First-principles data

formula	system	functional	remark	result
amorphous Si3N4 surface with 4.3 F atoms and 4.3 NH groups per nm²	reaction RuO4 → RuO4* (in which the surface's N-Si bond parts), slab cell with a surface area of 1.16 nm²	r²SCAN+rVV10	this method missed its lab check on barriers; its edge-sharing tetrahedra may be unusually reactive; one patch of a glass that a learned potential made; the slab has a lower form	activation barrier (from the adsorbed state) 1.10 eV; transition-state energy (relative to the separated reactants) 0.52 eV
α-cristobalite SiO2(101) with 4.9 single silanols per nm²	reaction O-SiMe3* + OH → O-SiMe2(OH)* + Me (ligand's substitution by a radical; following O-H* + SiMe3(NMe2) → O-SiMe3* + HNMe2; the grafted Si is bonded to one O of the surface), 1.63 nm² cell	RPBE//r²SCAN+rVV10	not checked against measurements; a barrierless path may exist; other bonds change too	activation barrier (from an intermediate) 1.43 eV; transition-state energy (relative to the separated reactants) 0.31 eV; reverse barrier (from an intermediate) 2.01 eV
monoclinic ZrO2(-111), hydroxylated (4.5 bridging OH per nm²)	reaction O-H* + MoOCl4 → O-MoOCl3* + HCl, slab cell with a surface area of 1.33 nm²	ωB97M-V//r²SCAN+rVV10	r2SCAN+rVV10 missed its lab check on barriers; a lower path may exist; includes a rearrangement of the surface	activation barrier (from the adsorbed state) 0.63 eV
bare Ir(111)	reaction AlCl3 → AlCl2* + Cl* (dissociative adsorption), 1.02 nm² cell	RPBE//r²SCAN+rVV10	r2SCAN+rVV10 missed its lab check on barriers	activation barrier (from the adsorbed state) 0.41 eV; transition-state energy (relative to the separated reactants) -0.24 eV; reverse barrier 0.03 eV
OH-covered a-Ta2O5 with 4.7 OH nm⁻²	reaction O-Hf(NEtMe)3* + H2O → O-Hf(NEtMe)2(OH)* + HNEtMe (co-reactant's ligand exchange; following O-H* + Hf(NEtMe)4 → O-Hf(NEtMe)3* + HNEtMe; the grafted Hf is bonded to one O and one OH of the surface), lateral cell area of 1.27 nm²	r²SCAN+rVV10	this method missed its lab check on barriers; a barrierless path may exist; a higher saddle may lie on the way; one patch of a glass that a learned potential made	activation barrier (from the adsorbed state) 0.68 eV; transition-state energy (relative to the separated reactants) -0.20 eV; reverse barrier (from the adsorbed products) 0.96 eV; overall barrier (largest rise from any state to a later one, desorption included) 0.98 eV
otherwise H-passivated 4H-SiC(0001)	reaction SiH2(g) + CH3* → CH2(SiH3)* (insertion in a surface bond) at a surface Si atom, neighbouring Si site occupied by H, cell area 0.98 nm²	ωB97M-V//r²SCAN+rVV10	not checked against measurements	activation barrier (from the adsorbed state) 1.07 eV; reverse barrier 3.13 eV
Mo(110) (clean surface)	reaction AlMe3 → AlMe2* + Me* (AlMe3 = trimethylaluminium), slab cell with a surface area of 1.12 nm²	rev-vdW-DF2//r²SCAN+rVV10	r2SCAN+rVV10 missed its lab check on barriers; a lower path may exist; a lower, reacted state exists	activation barrier (from the adsorbed state) 0.06 eV
Si(110) surface with all other surface sites capped by H	reaction GeH4(g) → GeH3* + H* (dissociative adsorption; GeH3 goes to the Si atom and H to the Ge atom) at two bonded surface atoms (bare Si and bare Ge), lateral cell area of 1.25 nm²	HSE06-D3(BJ)//r²SCAN+rVV10	r2SCAN+rVV10 missed its lab check on barriers; a lower path may exist; one fragment hasn't reached its own site	activation barrier (from the adsorbed state) 0.57 eV; transition-state energy (relative to the separated reactants) 0.10 eV; overall barrier (largest rise from any state to a later one) 0.57 eV
adsorbate-free Si(001)-2×1 with one As atom on the nearest crystallographically similar top site not bonded to the site	reaction PH3(g) → PH2* + H* (dissociative adsorption) at the two atoms of one dimer (bare Si and bare Si), lateral cell area of 2.36 nm²	RPBE//r²SCAN+rVV10	r2SCAN+rVV10 missed its lab check on barriers; the adsorbed state is at another site	activation barrier (from the adsorbed state) 0.70 eV
W(110) (clean surface)	reaction OctSH → C8H17S* + H* (by S-H scission; OctSH = 1-octanethiol), slab cell with a surface area of 1.48 nm²	rev-vdW-DF2//r²SCAN+rVV10	r2SCAN+rVV10 missed its lab check on barriers; crowded by its periodic images	activation barrier (from the adsorbed state) 0.24 eV; transition-state energy (relative to the separated reactants) -2.02 eV
bare Cu(111)	reaction AlCl3 → AlCl2* + Cl*, 0.88 nm² cell	rev-vdW-DF2//r²SCAN+rVV10	r2SCAN+rVV10 missed its lab check on barriers	activation barrier (from the adsorbed state) 0.21 eV; transition-state energy (relative to the separated reactants) -1.02 eV
amorphous Si2N2O surface with 1.7 NH2/nm², 3.4 OH/nm² and 3.4 NH/nm²	etch step (*NH)2(*O)Si(OH) + H2O(g) → (*NH)(*O)Si(OH)2 + *NH2 (H2O breaking the Si-N back bond), at the silicon atom that originally has 1.62 and 1.66 Å Si-O bonds and 1.70 and 1.73 Å Si-N bonds, losing the 1.73 Å bond, 1.18 nm² per cell	HSE06-D3(BJ)//r²SCAN+rVV10	r2SCAN+rVV10 missed its lab check on barriers; its edge-sharing tetrahedra may be unusually reactive; one patch of a glass that a learned potential made; one site of one small amorphous model; the surface is metastable, as it has a lower form	activation barrier (from the adsorbed state) 1.55 eV; transition-state energy (relative to the separated reactants) 0.84 eV; reverse barrier 1.64 eV